DFT results

transition-state theory on ωB97M-V//r2SCAN+rVV10 predicts that H2 adsorbed on a full inhibitor layer of 1,2,4-triazole (bound by triazole + NH2* → C2H2N3* + NH3; 3.4 per nm²) on a-Si$_{3}$N$_{4}$ with 4.3 NH$_{2}$/nm² and 4.3 NH/nm² (surface cell area 1.16 nm², p = 10 Pa) (remark: r2SCAN+rVV10 missed its lab check on layers' densities and losses; one patch of a glass that a learned potential made; the slab has a lower form) has a log10 θ$_{mol}$,eq (fractional, non-reactive) at 250 °C of -7.9.

HSE06-D3(BJ)//r2SCAN+rVV10 gives the reaction SiH4(g) + H* → SiH3* + H2(g) (exchange with a surface group; the molecule's H atom bonds to the surface group's H atom, and the rest of the molecule stays on the surface) at a surface P atom on H-covered GaP(001)-2×2 (one H on each dimer, 1.18 nm² cell) (remark: not checked against measurements) an E$_{ads}$ before reaction (negative = bound) of -0.37 eV, an E(separated products) − E(separated reactants) of 0.33 eV, a reaction energy from separated reactants to adsorbed products, before desorption of 0.26 eV and an E$_{des}$ (product) of 0.06 eV.

ωB97M-V//ωB97X-D3(BJ) predicts that the gas-phase ligand exchange TaF5 + SiH2I2 → TaF4I + SiH2FI has a quantum tunnelling correction factor at 100 °C from the Eckart model for the highest transition state of 1, a quantum tunnelling correction factor at 200 °C from the Eckart model for the highest transition state of 1, a quantum tunnelling correction factor at 300 °C from the Eckart model for the highest transition state of 1 and a quantum tunnelling correction factor at 400 °C from the Eckart model for the highest transition state of 1.

r2SCAN meta-GGA gives an O atom (bonded to 2 In and 1 Ga; to 3 In and 1 Ga without the defect; 3.61 Å from the defect) at interstitial H (charge -1; as a hydroxyl; nearest metals Ga at 2.5 Å, In at 2.7 Å, Zn at 3.0 Å, In at 3.4 Å and In at 3.5 Å) in a-InGaZnO$_{4}$ obtained at a quenching rate of 270 K ps⁻¹ (remark: not checked against measurements; a learned potential made the glass; it may ionize in a larger cell; metals trap two of the electrons, and in HSE06 such forms are almost never as stable as charge +1; without the cell's charged background, about 0.2 eV higher per unit of positive charge; with the core hole its sign may differ) an initial-state ΔBE(O 1s) vs. the O mean in the defect-free film of -0.33 eV and an initial-state ΔBE(O 1s) vs. the same atom without the defect of -0.14 eV.

DD-PBE0 on HSE06 geometries gives $\mathrm{V_{O}}$–$\mathrm{V_{Al}}$ in theta-alumina in C2/m (charge +2, spin 3/2, on the Al site with 4 O at a mean 1.77 Å and the O site with 3 Al at a mean 1.83 Å, about Cs symmetry, nucleus: Al with 6 O at 1.85 to 1.93 Å, part of the defect, 3.52 Å from the atom with the most spin) (remark: the ground state is unsure; the isotropic part lacks core polarization) an a$_{iso}$(²⁷Al) of -22.9 MHz and a b(²⁷Al) = (A$_{∥}$ − A$_{iso}$)/2 of 0.51 MHz.

r2SCAN+rVV10//rev-vdW-DF2 predicts that the reaction of Al(CH$_{3}$CH(CH$_{2}$)CH$_{3}$)3I* with ScI$_{2}$* to give Al(CH$_{3}$CH(CH$_{2}$)CH$_{3}$)2I* and Sc(CH$_{3}$CH(CH$_{2}$)CH$_{3}$)I2* on the Al/Sc-terminated (111) surface of Al$_{3}$Sc (remark: this method puts whole depositions too far uphill; an adsorbate has partly split) has a ΔE$_{r}$ (each adsorbed species calculated separately) of -0.95 eV.

PBE0-D3(BJ) on r2SCAN+rVV10 geometries predicts that one HF molecule in H-containing amorphous SiOCN (11 at.% H, simulated as Si$_{40}$O$_{40}$N$_{18}$C$_{10}$H$_{14}$) (in the ring of 7 Si, 2 N and 5 O forming one cell's limiting constriction, whose centre lies 1.57 Å from the nearest atom of the undistorted network, shortest contact 1.43 Å for H···O) (remark: not checked against measurements; the glass is a bond-switching model; for the intact gas, which may also react with the glass) has an activation energy for permeation, from the gas phase to the top of the easiest path through the glass of 0.93 eV and a diffusion barrier (highest point on the lowest-barrier path through the glass, relative to the lowest-energy site) of 1.50 eV.

DFT (PBEsol) predicts that wurtzite AlN with B on 16.7% of the cation sites ((0001) film at +3% biaxial strain, one quasi-random Al40B8N48 cell) (remark: the same calculation in r2SCAN+rVV10 missed its lab check) has an electromechanical coupling coefficient k_t² of 16.0 %.

rev-vdW-DF2 predicts that H absorbed interstitially just under the (100) surface of Rh (H coverage of 1.7 atoms/nm², most favorable site at most 2.15 Å beneath the surface) has a height of H relative to the top atomic plane of the clean surface of -1.70 Å, a distance from the hydrogen atom to its nearest rhodium neighbor of 1.79 Å and a net Bader charge of H of -0.04 e.

r2SCAN ΔSCF predicts that the nearest metal to an H on metal at interstitial H (charge -1) in amorphous ternary oxide containing indium and zinc in a mole ratio of 2 to 1 (remark: not checked against measurements; a learned potential made the glass; some sites aren't minima in HSE06; most sites probably have a lower form) has a site-to-site variation (1σ) in the In 3d core-level shift across the 4 sites where the atom in question is In of 0.18 eV.

transition-state theory on rev-vdW-DF2//r2SCAN+rVV10 gives the reaction Ru(EtCp)2 → C14H17Ru* + H* (by C-H scission; Ru(EtCp)2 = bis(ethylcyclopentadienyl)ruthenium) at a full inhibitor layer of HCOOH (bound by HCOOH → CHO2* + ½ H2; 6.7 per nm²), less one molecule per cell, on clean copper (111) surface (surface cell area 1.48 nm², p = 10 Pa) (remark: not checked against measurements; an unconfirmed saddle; with estimated vibrations) an activation energy for reaction out of the adsorbed state from the Arrhenius equation at 250 °C of 1.70 eV, a log10 of the rate constant from the adsorbed state in s⁻¹ at 250 °C of -2.5, a log10(k$_{rev}$/s⁻¹) at 250 °C of 11.0 and a log10 of the reactive sticking probability at 250 °C of -13.7.

ωB97M-V/SMD//B3LYP-D4 predicts that the second transition state of HF-aided water attack on the SiGe model cluster Si(GeH$_{3}$)(OH)$_{2}$-GeH$_{3}$ in aqueous solution (Si–Ge cleavage pathway) (3 further explicit waters, etchant at 1 mol/L, direct path with no adduct; at this point: 2 H transfers) has an IAO charge on the central Si atom of 1.56 e and a q$_{IAO}$(leaving Ge) of -0.18 e.

r2SCAN+rVV10 predicts that one Bi atom on suspended single-layer 1T-TiS$_{2}$ with a closest-spaced pair of V_S, one per face (at the site where it adsorbs) (remark: this method missed its lab check) has an absolute out-of-plane displacement from the sheet mid-plane of 2.08 Å.

transition-state theory on PBE0-D3(BJ) gives the gas-phase reaction AsH2(iBu) → AsH + isobutane (remark: not checked against measurements; the products need a change of spin) a decadic logarithm of k∞ in s⁻¹ at a temperature of 200 °C of -8.6, a decadic logarithm of k∞ in s⁻¹ at a temperature of 300 °C of -4.8 and a decadic logarithm of k∞ in s⁻¹ at a temperature of 400 °C of -2.1.

RPBE ΔSCF on r2SCAN+rVV10 geometries predicts that a C atom (in C2H6Al; bonded to 3 H and Al) of the adsorbed product of the step AlMe3 → AlMe2* + Me* on bare W(110) (coverage 0.88 per nm²) (remark: not checked against measurements; the product may have lower forms) has a ΔE$_{B}$(C 1s) relative to C bound to 3 H and Al in gaseous Me3Al, after adding the work function Φ of the adsorbate-free surface of -1.40 eV.

r2SCAN on r2SCAN+rVV10 geometries gives an N atom (bonded to 2 C and Si, and to Si of the surface) of intact adsorbed SiMe3(NMe2) on clean (100) surface of silicon with p(2×2) ordering of buckled dimers (0.85 nm⁻² coverage) a ground-state Bader charge of N of -1.59 e, a final-state Bader charge of N, including the core-hole charge of -1.38 e and an increase in the adsorbate's Bader electron population with the core hole (an overestimate of the charge transfer) of 0.21.

HISS gives the N_O defect in a-Ga-Zn-O (Ga/Zn = 1/5) (at an O site with original bond lengths of 1.80 and 1.82 Å (Ga–O) and 1.96 Å (Zn–O)) (remark: a learned potential made the glass; not checked against measurements, and a related check on crystals missed; one site in one model; includes a lasting rearrangement of the glass) a (+1/-1) defect level below the bottom of the conduction band of 1.61 eV and a (+1/-1) defect level above the top of the valence band of 1.89 eV.

transition-state theory on HSE06-D3(BJ)//r2SCAN+rVV10 predicts that MoF6 adsorbed on a full inhibitor layer of acetic acid (bound by AcOH + OH* → C2H3O2* + H2O; 3.4 per nm²), less one molecule per cell, on non-crystalline SiO$_{2}$ with 4.1 surface OH groups per square nanometer (surface cell area 1.45 nm², p = 10 Pa) (remark: not checked against measurements; one patch of a glass that a learned potential made; the slab has a lower form; with estimated vibrations) has a log10 θ$_{mol}$,eq (fractional, non-reactive) at 400 °C of -11.3.

r2SCAN+rVV10 gives an unsupported 6-cation-layer slab model of the rutile (P42/mnm) TiO$_{2}$ (101) surface ((2×1) cell, 2 NH$_{3}$(ads)/50 Å² on each side) a total-energy change on adsorption per NH$_{3}$ added to the pristine slab (negative if stabilizing) of -1.447 eV.

ωB97X-D3(BJ) predicts that gaseous Ir(NMe2) (name: (dimethylamido)iridium) has an E$_{ZPE}$ of 2.225 eV.

DFT (PBEsol) gives perovskite CaZrO3 ((110) film at -2% biaxial strain, space group Pnma, pseudocubic axes a ≤ b) (remark: the same calculation in r2SCAN+rVV10 missed its lab check; r2SCAN+rVV10 missed a lab check of how strain shifts anatase's soft mode) a frequency of the a-polarised soft phonon of 189 1/cm, a wavenumber of the soft transverse optical phonon polarised along b of 189 1/cm, a frequency of the c-polarised soft phonon of 102 1/cm, a soft-mode dielectric strength normalised to the sum over all polar phonons (E ∥ a) of 0.17, a fractional soft-mode contribution to ε$_{ion}$ along b of 0.17 and a soft-mode dielectric strength normalised to the sum over all polar phonons (E ∥ c) of 0.44.

BEEF-vdW on rev-vdW-DF2 geometries gives an ordered monolayer of the phosphonic acid C8H19O3P (R-PO(OH)2 → RPO3H* + ½ H2, R = octyl) on bare Co(0001) substrate (3.17 molecules per square nanometre, with 1 in the computational cell) (remark: not checked against measurements) a monolayer formation energy per molecule from the uncoated substrate and the vapor (negative values favorable) of -1.62 eV and a work function of the bare surface of 5.13 eV.

ωB97X-D3(BJ) gives the gas-phase ligand exchange Pt(CH3)2(cod) + AlCl3 → Pt(CH3)(cod)Cl + Al(CH3)Cl2 (cod: 1,5-cyclooctadiene) a r_Pt–Cl (new bond in product 1) of 2.31 Å, a MBO of the newly formed Pt–Cl bond in product 1 of 0.78, a q_Pt (Hirshfeld, product 1) of 0.39 e, a distance between the newly bonded Al and C atoms in the second product of 1.93 Å, a BO_Mayer(Al–C) of the new bond in product 2 of 1.13 and an Al Hirshfeld charge (product 2) of 0.56 e.

rev-vdW-DF2//r2SCAN+rVV10 predicts that the etch step *Mo + *OH + HF(g) → *Mo-F + H2O(g) (HF turning OH into H2O; once the site has reacted with 1 HF) on Mo(110), with half a layer of O in threefold hollows (2×1) (surface area of 1.12 nm² per cell) (remark: not checked against measurements; a better way to the gas may need less; a lower path may exist) has an overall barrier height with desorption, max(E$_{j}$ − E$_{i}$) for state j after state i of 1.00 eV.